First-principles data

We ran hybrid DFT (HSE06) on Ga2Co2Y (I4/mmm) and found that its computed band gap is 0.0 eV.

When Si-site Sb (Sb_Si) (next to 3 Ru, 4 Sc and 2 Ti) in Ru3TiSc2Si3 (Cm) (substituted fraction x = 1/9) is calculated with hybrid DFT (HSE06), the substitution energy is 1.2 eV.

We ran DFT (PBEsol) on I-site Cl (Cl_I) in a sheet of Au2BrI (substituted fraction x = 1/9) (remark: doubtful) and found that its electron affinity is 3.0 eV.

We ran SOGGA on the MoW9Ta2 (10-10) surface (P-3m1) (slab thickness = 11.6 Å) and found that its work function is 4.2 eV.

When Ni-site Mn (Mn_Ni) (site 2 of 3) in Ni4Y2GeSb3 (C222) (substituted fraction x = 1/12) is calculated with DFT (r2SCAN), the density of states within about 0.4 eV of the Fermi level is 0.442 states/eV per atom, the spin polarisation near the Fermi level is -5.48 %, the net spin moment of the cell is 4.231 μB and the largest spin moment on one atom is 3.835 μB.

We ran DFT (PBEsol) on Sb-site S (S_Sb) in a sheet of SbSeO (substituted fraction x = 1/10) (remark: doubtful) and found that its ionization potential is 4.8 eV.

When Pd substituting for Ni (11-fold site) in Ni2Sn (P63/mmc) (1 in 24) is calculated with DFT (LDA), the density of states within about 0.4 eV of the Fermi level is 0.595 states/eV per atom.

When AsP (C2/m) is calculated with rVV10, the volume is 22 Å³ per atom.

When Co2N (Pnnm) is calculated with DFT (LDA) (remark: doubtful: the average over energy may be far from the value at the Fermi level itself, and can even change the other way), the density of states within about 0.2 eV of the Fermi level is 0.852 states/eV per atom.

When La6In2Au10Ag3Ga9 (P2) (far pair) is calculated with DFT (PBEsol), the density of states within about 0.4 eV of the Fermi level is 0.536 states/eV per atom and the interaction energy of the pair (negative for attraction) is 0.147 eV.

We ran hybrid DFT (HSE06) on Zn4CdSe2Te3 (R3m) and found that its computed smallest direct gap is 1.104 eV.

We ran rVV10 on a sheet of CaMgSbI (R-3m) (2 layers) and found that its hole mass (harmonic mean over directions) is 0.310 m_e.

When the VMnSb2O8 (100) surface (Cmmm) (slab thickness = 9.7 Å) is calculated with DFT (r2SCAN), the mean distance to the nearest neighbour is 1.898 Å, the distance between the film's outermost nuclei is 8.693 Å and the shortest distance between two atoms is 1.683 Å.

We ran DFT (PBEsol) on a neutral As-on-Sn antisite defect (As_Sn) in SnPbK2As2 (P3m1) (cell size N_atoms = 24) (remark: doubtful) and found that its net spin moment of the cell is 0.090 μB and its largest spin moment on one atom is 0.016 μB.

When a (110) slab of Pt5Rh4 (roughly 12 Å in thickness, a {100} face of the cubic parent, outermost platinum substituted with iridium) is calculated with DFT (LDA), the computed band gap is 0.0 eV.

When ZnCo2Sc (Cmcm) is calculated with BEEF-vdW (remark: doubtful), the volume is 13 Å³ per atom.

We ran r2SCAN+rVV10 on the ZnCu2O3 (100) surface (Pmmn) (slab thickness = 7.8 Å) and found that its surface energy is 1.1 J/m².

When a neutral Ir vacancy (6-fold site) in MgIr2 (P63/mmc) (36-atom cell, Ir-rich) is calculated with optPBE-vdW (remark: doubtful: it includes the strain energy of another functional's geometry), the defect formation energy is 2.0 eV.

When the (100) surface of CaCuPtGe2 (I-4m2) (4.2 Å film) is calculated with HSE12+SOC, the computed band gap is 0.0 eV.

When the (110) surface of ZrRhCuIn (F-43m) (11.3 Å film) is calculated with DFT (r2SCAN), the surface energy is 1.5 J/m².

When a neutral Ge-on-vanadium antisite defect (Ge_V) (site 3 of 4) in WV6Ge (Amm2) (cell size N_atoms = 32) is calculated with AM05, the density of states within about 0.4 eV of the Fermi level is 1.004 states/eV per atom.

When Bi-site Ag (Ag_Bi) in BiZr6Sb (Pm-3) (substituted fraction x = 1/4) is calculated with DFT (LDA), the density of states within about 0.4 eV of the Fermi level is 1.305 states/eV per atom.

When Cd6Zn4SeSTe8 (P1) is calculated with DFT (LDA) (remark: doubtful: it includes the strain energy of another functional's geometry), the energy of formation is -0.3 eV per atom.

We ran DFT (PBEsol) on AlPt5 (C2/m) and found that its density of states within about 0.2 eV of the Fermi level is 0.810 states/eV per atom.